Calculated properties

formula  system  method  remark  result
amorphous InGaO_x (In/Ga = 2/1)  random O atom, without defects  LAK with a full core hole on r2SCAN geometries  such values missed their lab check; a learned potential made the glass  mean O K-edge NEXAFS onset of the 7 sites having 3 In as bonded neighbours (threshold of 0.25 Mb, spectra broadened by 1 eV and calibrated to the experimental peak of ZnO) 531.15 eV; mean O K-edge absorption threshold energy over the 18 sites coordinated to 3 In and 1 Ga (defined at 0.25 Mb, 1 eV broadening, energy axis calibrated on the measured ZnO peak) 531.95 eV; mean O K-edge NEXAFS onset of the 12 sites having 4 In as bonded neighbours (threshold of 0.25 Mb, spectra broadened by 1 eV and calibrated to the experimental peak of ZnO) 531.61 eV; mean O K-edge absorption threshold energy over the 6 sites coordinated to 1 In and 2 Ga (defined at 0.25 Mb, 1 eV broadening, energy axis calibrated on the measured ZnO peak) 532.43 eV; 64-site mean of the normalised first moment M_1/M_0 of the O K-edge XAS (528–548 eV integration window, 1 eV broadening, calibrated against the measured ZnO peak) 538.41 eV; lowest O K-edge XAS centroid among 64 sites (528–548 eV window, 1 eV broadening, aligned to the experimental peak of ZnO) 537.81 eV
amorphous 3:2:1 indium-gallium-zinc oxide  random O atom, without defects  r2SCAN with a full core hole  such values missed their lab check; a learned potential made the glass  O K-edge onset for O bonded to 2 In + 1 Ga + 1 Zn (σ = 0.25 Mb, 1 eV broadening, calibrated to expt. ZnO peak, avg. of 4 sites) 532.12 eV; mean O K-edge absorption threshold energy over the 3 sites coordinated to 2 In and 1 Zn (defined at 0.25 Mb, 1 eV broadening, energy axis calibrated on the measured ZnO peak) 531.14 eV; mean O K-edge absorption threshold energy over the 7 sites coordinated to 3 In and 1 Ga (defined at 0.25 Mb, 1 eV broadening, energy axis calibrated on the measured ZnO peak) 531.93 eV; mean O K-edge absorption threshold energy over the 5 sites coordinated to 3 In and 1 Zn (defined at 0.25 Mb, 1 eV broadening, energy axis calibrated on the measured ZnO peak) 531.66 eV; mean O K-edge NEXAFS onset of the 5 sites having 4 In as bonded neighbours (threshold of 0.25 Mb, spectra broadened by 1 eV and calibrated to the experimental peak of ZnO) 531.67 eV; mean O K-edge absorption threshold energy over the 3 sites coordinated to 1 In and 2 Ga (defined at 0.25 Mb, 1 eV broadening, energy axis calibrated on the measured ZnO peak) 531.98 eV
amorphous InGaO_x (In/Ga = 1/2)  O atom (neighbours Ga at 1.86 Å (which has 4 O), Ga at 1.96 Å (5 O), Ga at 2.17 Å (5 O), In at 2.28 Å (7 O)), quenched sample no. 1, free of defects, convolved with a 1 eV broadening function, energies calibrated on the observed peak of ZnO  r2SCAN with half a core hole  such values missed their lab check; a learned potential made the glass  O K-edge absorption threshold (taken at a cross-section of 0.25 Mb) 532.81 eV; absorption-weighted mean photon energy ⟨E⟩ at the O K edge from 528 to 548 eV 539.26 eV; O K-edge XANES peak energy (peak 1 of 4) 535.1 eV; O K-edge absorption peak energy (2nd of 4 peaks) 536.7 eV; energy of the 3rd of 4 peaks in the O K-edge XAS spectrum 538.9 eV; O K-edge XAS peak position (4th of 4 peaks) 542.9 eV
amorphous 1:1:2 indium-gallium-zinc oxide  O atom (neighbours Ga at 1.96 Å (which has 5 O), Zn at 2.00 Å (4 O), In at 2.06 Å (4 O)), quenched sample no. 8, free of defects, convolved with a 1 eV broadening function, energies calibrated on the observed peak of ZnO  r2SCAN with half a core hole  such values missed their lab check; a learned potential made the glass  O K-edge absorption threshold (taken at a cross-section of 0.25 Mb) 530.66 eV; absorption-weighted mean photon energy ⟨E⟩ at the O K edge from 528 to 548 eV 538.69 eV; O K-edge XANES peak energy (peak 1 of 3) 534.3 eV; O K-edge absorption peak energy (2nd of 3 peaks) 539.5 eV; energy of the 3rd of 3 peaks in the O K-edge XAS spectrum 546.4 eV